Computed values

cubic K₂TiTaO₆ (Fm-3m) was studied in hybrid DFT (HSE06) (remark: without LO-TO splitting), where its highest zone-center phonon frequency equals 867 cm⁻¹.